Simulation summary

With DFT (r2SCAN), we obtain for Li1 Na1 S1 (space group P4/nmm) a mean atomic volume of 17.4 Å³/atom. Calculations on Ag1 Cu1 F6 K2 (space group Fm-3m) with DFT (r2SCAN) yield a magnetic polarization J of 0.00 T. With DFT (r2SCAN), we obtain for Y2OsAl4Ge2 (space group I4/mmm) a density ρ of 5.91 g cm⁻³, an energy above the convex hull of competing phases of -20 meV/atom, a cohesive energy of the solid of 4.99 eV per atom and a DOS at E_F of 0.37 per eV per atom. With r2SCAN+U, we obtain for Fe1 Li1 Mg2 O4 (space group I4/mmm) a K_0 of 160 GPa.